Relaxed structures from a DFT study of interstitial Ag at the 1/2⟨110⟩ edge dislocation in Ag (Fm-3m)

They can include metastable forms and reference structures, such as a clean host or a free molecule. Learned potentials proposed many of the starting structures, and made any amorphous part.

The defect in the dipole's cell (Ag745), relaxed in PBEsol with the first 506 atoms held:
745
Lattice="44.7243 0 0 0.0742 28.0606 2.4825 0 0 9.93" pbc="T T T"
Ag 2.851 1.278 0.74
Ag 17.828 1.309 0.727
Ag 5.831 1.37 0.713
Ag 8.823 1.406 0.7
Ag 11.834 1.407 0.698
Ag 14.84 1.382 0.706
Ag 21.371 8.113 0.733
Ag 38.652 0.923 0.821
Ag 41.619 1.02 0.801
Ag 44.594 1.149 0.772
Ag 2.205 8.219 0.763
Ag 18.615 8.267 0.823
Ag 4.942 8.344 0.886
Ag 15.89 8.344 0.969
Ag 7.666 8.354 1.034
Ag 10.408 8.318 1.119
Ag 13.159 8.323 1.093
Ag 7.291 3.689 1.427
Ag 10.323 3.689 1.405
Ag 13.361 3.683 1.412
Ag 16.388 3.652 1.448
Ag 1.283 3.509 1.516
Ag 19.396 3.549 1.497
Ag 4.277 3.631 1.471
Ag 28.517 10.221 1.529
Ag 31.339 10.193 1.513
Ag 34.165 10.188 1.512
Ag 36.99 10.206 1.524
Ag 39.812 10.262 1.542
Ag 37.128 3.201 1.586
Ag 40.073 3.27 1.574
Ag 43.03 3.377 1.551
Ag 25.702 10.288 1.553
Ag 22.903 10.407 1.585
Ag 42.62 10.367 1.566
Ag 0.684 10.513 1.605
Ag 20.121 10.562 1.635
Ag 39.712 17.345 1.584
Ag 3.462 10.659 1.667
Ag 6.243 10.733 1.748
Ag 17.342 10.686 1.708
Ag 42.49 17.479 1.653
Ag 0.55 17.631 1.697
Ag 3.353 17.748 1.724
Ag 6.171 17.817 1.743
Ag 14.646 17.824 1.748
Ag 9.02 10.729 1.817
Ag 11.79 10.718 1.832
Ag 14.562 10.723 1.789
Ag 8.997 17.844 1.758
Ag 11.822 17.844 1.761
Ag 8.808 5.973 2.09
Ag 11.844 5.965 2.076
Ag 14.892 5.957 2.115
Ag 17.975 5.896 2.209
Ag 5.738 5.956 2.161
Ag 41.464 5.625 2.344
Ag 23.972 5.651 2.331
Ag 44.409 5.737 2.311
Ag 21.005 5.773 2.288
Ag 2.676 5.865 2.253
Ag 29.819 5.511 2.363
Ag 32.726 5.492 2.366
Ag 35.631 5.503 2.367
Ag 38.542 5.545 2.361
Ag 26.904 5.562 2.354
Ag 35.565 12.558 2.35
Ag 38.371 12.588 2.378
Ag 41.173 12.672 2.41
Ag 43.964 12.809 2.443
Ag 7.437 27.154 2.445
Ag 10.408 27.176 2.444
Ag 13.383 27.163 2.445
Ag 2.026 12.96 2.481
Ag 18.78 12.996 2.5
Ag 4.818 13.067 2.527
Ag 40.976 19.775 2.482
Ag 40.269 26.726 2.541
Ag 43.249 26.849 2.509
Ag 1.503 26.981 2.479
Ag 4.472 27.089 2.455
Ag 16.354 27.112 2.452
Ag 7.614 13.105 2.576
Ag 10.404 13.104 2.605
Ag 13.193 13.098 2.594
Ag 15.985 13.076 2.55
Ag 43.745 19.926 2.555
Ag 1.839 20.052 2.575
Ag 4.688 20.14 2.578
Ag 7.549 20.188 2.581
Ag 10.413 20.203 2.584
Ag 13.275 20.193 2.583
Ag 16.134 20.155 2.579
Ag 1.36 1.215 3.238
Ag 4.34 1.331 3.207
Ag 7.325 1.394 3.187
Ag 10.328 1.41 3.181
Ag 13.339 1.399 3.183
Ag 16.335 1.353 3.197
Ag 31.307 7.837 3.17
Ag 34.17 7.833 3.171
Ag 25.595 7.933 3.179
Ag 28.447 7.867 3.174
Ag 37.033 7.854 3.174
Ag 39.893 7.911 3.177
Ag 22.768 8.042 3.195
Ag 42.737 8.008 3.181
Ag 0.821 8.142 3.21
Ag 36.953 14.933 3.188
Ag 39.749 14.986 3.238
Ag 37.169 0.891 3.308
Ag 40.134 0.966 3.295
Ag 43.105 1.082 3.269
Ag 19.987 8.192 3.252
Ag 3.578 8.291 3.299
Ag 42.539 15.107 3.282
Ag 0.601 15.26 3.319
Ag 17.251 8.322 3.375
Ag 6.304 8.363 3.445
Ag 3.395 15.386 3.351
Ag 17.415 15.407 3.36
Ag 6.198 15.457 3.383
Ag 9.004 15.478 3.409
Ag 11.808 15.476 3.415
Ag 14.612 15.46 3.395
Ag 0.195 22.325 3.434
Ag 3.134 22.431 3.405
Ag 6.052 22.502 3.391
Ag 8.961 22.537 3.387
Ag 11.866 22.54 3.388
Ag 14.774 22.515 3.392
Ag 14.527 8.338 3.522
Ag 41.941 22.197 3.485
Ag 9.034 8.334 3.572
Ag 11.785 8.315 3.603
Ag 5.781 3.67 3.93
Ag 8.806 3.692 3.894
Ag 11.843 3.686 3.887
Ag 14.876 3.675 3.91
Ag 41.549 3.32 4.047
Ag 44.516 3.442 4.017
Ag 20.892 3.481 4.002
Ag 2.778 3.575 3.977
Ag 17.894 3.609 3.955
Ag 27.108 10.249 4.022
Ag 29.928 10.204 4.002
Ag 32.752 10.188 3.993
Ag 35.578 10.193 3.999
Ag 38.402 10.228 4.015
Ag 24.3 10.341 4.05
Ag 41.218 10.309 4.035
Ag 38.321 17.31 4.025
Ag 35.658 3.181 4.069
Ag 38.599 3.23 4.064
Ag 44.016 10.436 4.065
Ag 21.511 10.482 4.09
Ag 2.073 10.59 4.115
Ag 41.101 17.405 4.104
Ag 18.733 10.634 4.151
Ag 4.852 10.708 4.189
Ag 15.952 10.715 4.233
Ag 43.88 17.557 4.16
Ag 1.949 17.695 4.195
Ag 4.76 17.789 4.216
Ag 7.584 17.835 4.234
Ag 10.41 17.846 4.244
Ag 13.234 17.837 4.239
Ag 16.056 17.802 4.22
Ag 43.327 24.556 4.23
Ag 1.575 24.684 4.197
Ag 4.529 24.784 4.176
Ag 7.472 24.844 4.168
Ag 16.298 24.805 4.175
Ag 10.412 24.866 4.168
Ag 13.353 24.854 4.169
Ag 7.633 10.738 4.27
Ag 10.406 10.721 4.314
Ag 13.175 10.72 4.3
Ag 40.337 24.427 4.273
Ag 16.433 5.937 4.64
Ag 7.278 5.972 4.6
Ag 10.327 5.968 4.559
Ag 13.363 5.963 4.571
Ag 19.499 5.839 4.736
Ag 4.199 5.92 4.693
Ag 28.363 5.532 4.842
Ag 31.273 5.498 4.847
Ag 34.178 5.494 4.849
Ag 37.086 5.52 4.848
Ag 25.441 5.602 4.827
Ag 40.001 5.581 4.837
Ag 22.495 5.708 4.795
Ag 42.932 5.678 4.812
Ag 1.173 5.801 4.769
Ag 36.968 12.568 4.845
Ag 39.773 12.623 4.877
Ag 42.57 12.736 4.909
Ag 0.633 12.886 4.944
Ag 39.609 19.711 4.902
Ag 2.988 27.04 4.948
Ag 5.954 27.127 4.931
Ag 14.869 27.143 4.93
Ag 8.922 27.17 4.926
Ag 11.896 27.174 4.927
Ag 20.174 12.93 4.96
Ag 3.421 13.022 4.986
Ag 17.383 13.045 5.007
Ag 6.216 13.094 5.035
Ag 42.354 19.851 5.01
Ag 38.779 26.68 5.037
Ag 41.759 26.784 5.008
Ag 44.739 26.916 4.976
Ag 9.01 13.107 5.078
Ag 11.798 13.101 5.087
Ag 14.588 13.092 5.058
Ag 0.425 19.994 5.052
Ag 3.261 20.101 5.06
Ag 6.118 20.168 5.062
Ag 8.981 20.199 5.065
Ag 11.844 20.201 5.067
Ag 14.705 20.178 5.064
Ag 44.594 1.149 5.736
Ag 2.851 1.278 5.705
Ag 17.828 1.309 5.692
Ag 5.831 1.37 5.678
Ag 8.823 1.406 5.665
Ag 11.834 1.407 5.663
Ag 14.84 1.382 5.671
Ag 29.877 7.848 5.654
Ag 32.739 7.832 5.652
Ag 35.602 7.84 5.655
Ag 27.019 7.895 5.659
Ag 38.464 7.878 5.658
Ag 24.177 7.982 5.667
Ag 41.318 7.954 5.66
Ag 21.371 8.113 5.698
Ag 44.147 8.07 5.673
Ag 2.206 8.219 5.728
Ag 38.352 14.95 5.695
Ag 41.145 15.039 5.744
Ag 38.651 0.923 5.786
Ag 41.619 1.02 5.766
Ag 18.615 8.267 5.788
Ag 43.932 15.184 5.784
Ag 1.997 15.329 5.818
Ag 4.796 15.429 5.849
Ag 4.942 8.344 5.851
Ag 15.89 8.344 5.934
Ag 16.013 15.44 5.86
Ag 7.601 15.472 5.88
Ag 10.407 15.479 5.898
Ag 13.21 15.471 5.89
Ag 43.437 22.262 5.939
Ag 1.668 22.382 5.9
Ag 4.594 22.471 5.879
Ag 7.507 22.523 5.871
Ag 10.414 22.542 5.87
Ag 13.32 22.531 5.872
Ag 16.231 22.489 5.879
Ag 7.666 8.354 5.999
Ag 40.428 22.137 6.005
Ag 10.408 8.318 6.084
Ag 13.159 8.323 6.058
Ag 4.277 3.631 6.436
Ag 7.291 3.689 6.392
Ag 10.324 3.689 6.37
Ag 13.361 3.683 6.378
Ag 16.388 3.652 6.413
Ag 40.073 3.27 6.54
Ag 43.03 3.377 6.516
Ag 1.283 3.509 6.481
Ag 19.396 3.549 6.462
Ag 28.517 10.221 6.494
Ag 31.34 10.193 6.478
Ag 34.165 10.188 6.477
Ag 36.99 10.206 6.489
Ag 25.702 10.289 6.518
Ag 39.812 10.262 6.507
Ag 42.62 10.367 6.531
Ag 39.712 17.345 6.549
Ag 37.128 3.201 6.55
Ag 22.903 10.407 6.55
Ag 0.684 10.512 6.57
Ag 20.121 10.562 6.6
Ag 3.462 10.659 6.632
Ag 42.49 17.479 6.618
Ag 8.942 24.859 6.65
Ag 6.243 10.733 6.713
Ag 17.343 10.687 6.673
Ag 0.55 17.631 6.662
Ag 3.353 17.748 6.689
Ag 6.171 17.817 6.708
Ag 8.997 17.844 6.723
Ag 11.822 17.844 6.725
Ag 14.646 17.824 6.713
Ag 41.834 24.489 6.733
Ag 0.092 24.622 6.695
Ag 3.054 24.738 6.667
Ag 6.001 24.819 6.653
Ag 14.825 24.834 6.654
Ag 11.883 24.864 6.651
Ag 9.02 10.73 6.781
Ag 11.79 10.718 6.797
Ag 14.563 10.723 6.754
Ag 11.843 5.965 7.041
Ag 5.738 5.956 7.126
Ag 8.807 5.973 7.055
Ag 14.893 5.957 7.08
Ag 2.676 5.865 7.218
Ag 17.974 5.896 7.174
Ag 29.819 5.511 7.328
Ag 32.726 5.492 7.331
Ag 35.631 5.503 7.332
Ag 38.542 5.546 7.326
Ag 26.904 5.562 7.319
Ag 41.464 5.625 7.309
Ag 23.972 5.651 7.296
Ag 44.409 5.737 7.276
Ag 21.005 5.773 7.252
Ag 35.565 12.558 7.314
Ag 38.371 12.589 7.343
Ag 41.173 12.673 7.375
Ag 43.964 12.809 7.408
Ag 2.026 12.96 7.446
Ag 40.976 19.775 7.447
Ag 1.503 26.981 7.444
Ag 4.472 27.089 7.42
Ag 16.354 27.112 7.416
Ag 7.437 27.154 7.41
Ag 10.408 27.176 7.409
Ag 13.383 27.163 7.411
Ag 18.78 12.996 7.465
Ag 4.818 13.067 7.492
Ag 7.614 13.105 7.541
Ag 15.985 13.076 7.515
Ag 43.745 19.926 7.52
Ag 1.839 20.052 7.54
Ag 4.688 20.14 7.543
Ag 7.549 20.188 7.546
Ag 10.413 20.203 7.549
Ag 13.275 20.193 7.548
Ag 16.134 20.155 7.544
Ag 40.269 26.726 7.506
Ag 43.249 26.849 7.474
Ag 10.404 13.104 7.57
Ag 13.192 13.098 7.559
Ag 10.327 1.41 8.146
Ag 13.339 1.398 8.148
Ag 31.307 7.837 8.135
Ag 34.17 7.833 8.136
Ag 25.595 7.933 8.144
Ag 28.447 7.867 8.139
Ag 37.033 7.854 8.139
Ag 39.893 7.911 8.141
Ag 42.737 8.008 8.146
Ag 43.105 1.082 8.234
Ag 1.36 1.215 8.203
Ag 4.34 1.331 8.172
Ag 7.325 1.394 8.152
Ag 16.335 1.353 8.162
Ag 22.768 8.043 8.16
Ag 0.821 8.142 8.175
Ag 19.987 8.192 8.217
Ag 36.954 14.932 8.153
Ag 39.749 14.986 8.203
Ag 42.539 15.107 8.247
Ag 37.169 0.891 8.273
Ag 40.134 0.966 8.26
Ag 3.578 8.291 8.264
Ag 17.251 8.322 8.34
Ag 0.601 15.26 8.284
Ag 3.395 15.386 8.316
Ag 17.414 15.407 8.325
Ag 6.198 15.457 8.348
Ag 6.304 8.363 8.41
Ag 9.004 15.478 8.374
Ag 11.808 15.476 8.38
Ag 14.612 15.46 8.36
Ag 41.941 22.198 8.45
Ag 0.196 22.325 8.399
Ag 3.134 22.43 8.37
Ag 6.052 22.502 8.356
Ag 8.961 22.537 8.352
Ag 11.866 22.54 8.353
Ag 14.774 22.515 8.357
Ag 9.034 8.333 8.537
Ag 14.527 8.338 8.487
Ag 11.785 8.315 8.568
Ag 2.778 3.575 8.942
Ag 17.894 3.609 8.92
Ag 5.782 3.67 8.895
Ag 8.805 3.692 8.86
Ag 11.843 3.686 8.852
Ag 14.877 3.675 8.874
Ag 35.658 3.181 9.034
Ag 38.599 3.23 9.029
Ag 41.55 3.319 9.012
Ag 44.516 3.442 8.982
Ag 20.893 3.481 8.967
Ag 27.108 10.249 8.987
Ag 29.928 10.204 8.967
Ag 32.752 10.188 8.958
Ag 35.578 10.193 8.964
Ag 38.402 10.228 8.98
Ag 24.3 10.341 9.015
Ag 41.218 10.309 9
Ag 44.016 10.436 9.03
Ag 38.321 17.309 8.989
Ag 21.51 10.483 9.055
Ag 2.073 10.59 9.08
Ag 18.732 10.634 9.116
Ag 41.101 17.405 9.068
Ag 43.88 17.557 9.124
Ag 4.529 24.783 9.141
Ag 7.472 24.844 9.133
Ag 16.298 24.805 9.14
Ag 10.413 24.866 9.133
Ag 13.353 24.854 9.134
Ag 4.852 10.708 9.154
Ag 7.633 10.737 9.235
Ag 15.952 10.715 9.198
Ag 1.949 17.695 9.159
Ag 4.761 17.789 9.18
Ag 7.584 17.835 9.198
Ag 10.41 17.847 9.208
Ag 13.234 17.837 9.203
Ag 16.056 17.802 9.184
Ag 40.337 24.427 9.238
Ag 43.327 24.556 9.195
Ag 1.575 24.684 9.162
Ag 10.405 10.721 9.279
Ag 13.175 10.721 9.265
Ag 10.328 5.968 9.524
Ag 13.363 5.963 9.535
Ag 16.434 5.937 9.606
Ag 7.278 5.973 9.566
Ag 1.173 5.801 9.734
Ag 19.5 5.839 9.701
Ag 4.199 5.92 9.658
Ag 28.363 5.532 9.807
Ag 31.273 5.498 9.812
Ag 34.178 5.494 9.814
Ag 37.086 5.52 9.813
Ag 25.441 5.602 9.792
Ag 40.001 5.581 9.802
Ag 22.495 5.708 9.76
Ag 42.932 5.678 9.777
Ag 36.968 12.568 9.81
Ag 39.773 12.623 9.842
Ag 42.57 12.736 9.874
Ag 0.633 12.886 9.909
Ag 20.174 12.93 9.925
Ag 39.609 19.711 9.866
Ag 44.739 26.916 9.94
Ag 2.988 27.04 9.912
Ag 5.954 27.127 9.895
Ag 14.869 27.143 9.894
Ag 8.921 27.17 9.89
Ag 11.896 27.174 9.892
Ag 3.421 13.022 9.951
Ag 17.383 13.045 9.972
Ag 6.216 13.094 10
Ag 9.01 13.106 10.043
Ag 14.588 13.092 10.023
Ag 42.354 19.851 9.974
Ag 0.425 19.994 10.016
Ag 3.261 20.101 10.024
Ag 6.118 20.168 10.026
Ag 8.981 20.199 10.029
Ag 11.844 20.201 10.031
Ag 14.705 20.178 10.028
Ag 38.779 26.68 10.001
Ag 41.759 26.784 9.972
Ag 11.798 13.101 10.052
Ag 29.877 7.848 10.619
Ag 32.739 7.832 10.617
Ag 35.602 7.84 10.62
Ag 27.019 7.895 10.624
Ag 38.464 7.878 10.623
Ag 24.177 7.982 10.632
Ag 41.318 7.954 10.625
Ag 44.147 8.07 10.638
Ag 38.352 14.95 10.66
Ag 41.145 15.039 10.708
Ag 43.932 15.184 10.748
Ag 1.997 15.329 10.782
Ag 4.796 15.429 10.813
Ag 16.014 15.439 10.824
Ag 7.601 15.472 10.844
Ag 4.595 22.471 10.843
Ag 7.507 22.523 10.835
Ag 10.414 22.542 10.834
Ag 13.32 22.531 10.836
Ag 16.231 22.489 10.843
Ag 10.406 15.479 10.862
Ag 13.21 15.471 10.854
Ag 43.437 22.262 10.903
Ag 1.668 22.382 10.864
Ag 40.428 22.137 10.969
Ag 3.054 24.739 11.631
Ag 6.002 24.819 11.617
Ag 14.825 24.834 11.618
Ag 8.943 24.859 11.614
Ag 11.883 24.864 11.615
Ag 41.834 24.489 11.697
Ag 0.092 24.622 11.659
Ag 20.812 1.199 0.746
Ag 32.693 0.845 0.787
Ag 26.784 0.938 0.764
Ag 29.74 0.869 0.771
Ag 35.691 0.886 0.824
Ag 23.799 1.067 0.756
Ag 25.363 3.296 1.545
Ag 22.389 3.42 1.529
Ag 28.309 3.212 1.561
Ag 31.243 3.173 1.567
Ag 34.178 3.168 1.576
Ag 28.625 17.319 1.559
Ag 25.844 17.391 1.603
Ag 23.055 17.516 1.639
Ag 20.262 17.652 1.676
Ag 17.459 17.759 1.717
Ag 32.76 12.545 2.349
Ag 32.838 19.635 2.327
Ag 30.058 19.718 2.31
Ag 35.555 19.658 2.31
Ag 27.154 12.612 2.393
Ag 29.956 12.562 2.365
Ag 24.357 12.71 2.423
Ag 27.335 19.717 2.411
Ag 38.263 19.669 2.378
Ag 24.539 19.808 2.431
Ag 21.569 12.851 2.458
Ag 21.756 19.948 2.492
Ag 18.952 20.065 2.535
Ag 28.295 26.637 2.45
Ag 31.252 26.578 2.475
Ag 25.277 26.777 2.465
Ag 22.289 26.91 2.465
Ag 19.315 27.03 2.46
Ag 34.328 26.658 2.558
Ag 37.304 26.662 2.565
Ag 26.093 22.113 3.065
Ag 25.294 0.998 3.239
Ag 22.307 1.133 3.234
Ag 19.317 1.262 3.22
Ag 28.585 14.947 3.217
Ag 31.375 14.916 3.187
Ag 34.162 14.907 3.176
Ag 28.26 0.899 3.255
Ag 31.224 0.867 3.267
Ag 34.19 0.862 3.284
Ag 25.791 15.018 3.252
Ag 23.001 15.144 3.286
Ag 20.212 15.291 3.319
Ag 23.333 22.235 3.312
Ag 20.506 22.359 3.355
Ag 17.652 22.454 3.383
Ag 38.921 22.093 3.583
Ag 35.893 22.052 3.723
Ag 29.813 22.044 3.885
Ag 26.836 3.25 4.036
Ag 29.776 3.188 4.049
Ag 23.879 3.353 4.019
Ag 30.017 17.3 4.012
Ag 32.782 17.279 3.997
Ag 35.55 17.274 3.993
Ag 32.979 22.032 4.013
Ag 32.715 3.172 4.054
Ag 27.231 17.326 4.062
Ag 24.441 17.436 4.1
Ag 21.658 17.586 4.14
Ag 28.215 24.38 4.129
Ag 18.863 17.712 4.18
Ag 31.329 24.321 4.235
Ag 25.162 24.481 4.179
Ag 22.166 24.624 4.176
Ag 19.223 24.732 4.176
Ag 34.382 24.369 4.345
Ag 37.363 24.359 4.328
Ag 34.163 12.544 4.83
Ag 31.358 12.551 4.837
Ag 34.192 19.647 4.795
Ag 31.428 19.712 4.781
Ag 36.905 19.655 4.82
Ag 28.554 12.581 4.86
Ag 25.754 12.651 4.89
Ag 22.961 12.776 4.923
Ag 28.701 19.635 4.864
Ag 25.907 19.719 4.878
Ag 29.79 26.643 4.945
Ag 26.789 26.697 4.942
Ag 23.785 26.84 4.944
Ag 20.799 26.975 4.946
Ag 17.832 27.078 4.939
Ag 23.144 19.879 4.954
Ag 20.353 20.012 4.997
Ag 17.54 20.111 5.04
Ag 32.785 26.619 4.995
Ag 35.813 26.651 5.048
Ag 27.41 22.029 5.294
Ag 26.776 0.944 5.728
Ag 29.736 0.87 5.747
Ag 23.804 1.062 5.718
Ag 20.813 1.199 5.712
Ag 29.982 14.925 5.681
Ag 32.77 14.909 5.661
Ag 35.559 14.912 5.661
Ag 27.187 14.967 5.718
Ag 32.718 0.873 5.763
Ag 35.685 0.878 5.781
Ag 24.395 15.073 5.753
Ag 21.609 15.222 5.786
Ag 18.815 15.354 5.822
Ag 24.735 22.16 5.767
Ag 21.925 22.303 5.819
Ag 19.084 22.412 5.855
Ag 37.401 22.065 6.133
Ag 34.414 22.039 6.336
Ag 31.369 22.051 6.376
Ag 28.306 3.213 6.526
Ag 31.243 3.173 6.535
Ag 34.187 3.178 6.544
Ag 25.36 3.297 6.512
Ag 22.39 3.418 6.492
Ag 28.626 17.286 6.527
Ag 31.404 17.292 6.477
Ag 34.168 17.276 6.474
Ag 36.938 17.282 6.488
Ag 25.835 17.372 6.564
Ag 23.055 17.519 6.606
Ag 20.264 17.654 6.643
Ag 26.706 24.384 6.646
Ag 29.814 24.414 6.645
Ag 17.459 17.759 6.682
Ag 23.648 24.564 6.651
Ag 20.69 24.682 6.659
Ag 17.758 24.777 6.658
Ag 32.849 24.35 6.786
Ag 35.871 24.355 6.825
Ag 38.856 24.386 6.785
Ag 32.76 12.544 7.314
Ag 29.956 12.561 7.329
Ag 30.091 19.642 7.325
Ag 35.553 19.647 7.279
Ag 27.302 19.673 7.327
Ag 32.816 19.698 7.255
Ag 38.261 19.67 7.342
Ag 27.153 12.607 7.358
Ag 24.357 12.709 7.39
Ag 21.57 12.854 7.424
Ag 24.547 19.814 7.416
Ag 28.771 22.051 7.443
Ag 28.28 26.649 7.434
Ag 25.293 26.763 7.413
Ag 22.29 26.911 7.43
Ag 19.316 27.031 7.426
Ag 21.758 19.951 7.459
Ag 18.953 20.067 7.502
Ag 34.307 26.635 7.507
Ag 31.307 26.652 7.47
Ag 37.301 26.66 7.53
Ag 31.376 14.913 8.149
Ag 34.163 14.908 8.142
Ag 31.213 0.849 8.23
Ag 28.258 0.895 8.217
Ag 25.293 0.999 8.207
Ag 22.307 1.133 8.198
Ag 19.317 1.262 8.184
Ag 28.583 14.934 8.184
Ag 25.791 15.016 8.22
Ag 26.179 22.094 8.23
Ag 34.208 0.88 8.26
Ag 23.004 15.153 8.252
Ag 20.214 15.293 8.285
Ag 23.348 22.242 8.264
Ag 20.512 22.361 8.324
Ag 17.653 22.454 8.349
Ag 38.923 22.093 8.543
Ag 35.903 22.045 8.7
Ag 32.887 22.053 8.817
Ag 26.837 3.248 9.003
Ag 29.775 3.187 9.011
Ag 32.709 3.165 9.019
Ag 23.878 3.354 8.985
Ag 27.23 17.329 9.026
Ag 30.018 17.272 8.985
Ag 32.787 17.284 8.952
Ag 35.551 17.275 8.96
Ag 24.453 17.455 9.071
Ag 21.664 17.59 9.106
Ag 18.865 17.712 9.144
Ag 28.224 24.303 9.12
Ag 25.142 24.508 9.116
Ag 22.165 24.624 9.14
Ag 19.223 24.733 9.142
Ag 31.375 24.421 9.233
Ag 34.37 24.353 9.295
Ag 37.362 24.358 9.291
Ag 30.155 22.05 9.568
Ag 34.192 19.677 9.74
Ag 34.163 12.544 9.795
Ag 28.554 12.579 9.827
Ag 31.357 12.551 9.802
Ag 28.699 19.647 9.779
Ag 31.473 19.647 9.79
Ag 36.906 19.651 9.788
Ag 25.755 12.654 9.857
Ag 22.963 12.78 9.888
Ag 25.956 19.763 9.878
Ag 23.159 19.884 9.914
Ag 29.761 26.598 9.932
Ag 26.788 26.701 9.893
Ag 23.784 26.844 9.911
Ag 20.8 26.975 9.912
Ag 17.831 27.078 9.903
Ag 20.36 20.013 9.963
Ag 17.542 20.111 10.004
Ag 35.81 26.645 10.007
Ag 32.83 26.66 9.983
Ag 32.768 14.909 10.624
Ag 35.558 14.912 10.626
Ag 29.978 14.924 10.65
Ag 27.188 14.978 10.685
Ag 24.398 15.083 10.717
Ag 27.692 22.046 10.74
Ag 24.761 22.18 10.661
Ag 21.609 15.222 10.75
Ag 18.814 15.353 10.785
Ag 21.939 22.302 10.785
Ag 19.088 22.411 10.818
Ag 37.41 22.064 11.102
Ag 34.426 22.05 11.224
Ag 34.169 17.272 11.433
Ag 31.397 17.283 11.453
Ag 36.938 17.282 11.453
Ag 29.71 24.162 11.638
Ag 26.647 24.458 11.59
Ag 23.653 24.556 11.622
Ag 20.693 24.679 11.624
Ag 17.758 24.776 11.623
Ag 31.621 22.029 11.675
Ag 38.856 24.387 11.749
Ag 32.908 24.4 11.762
Ag 35.877 24.358 11.79
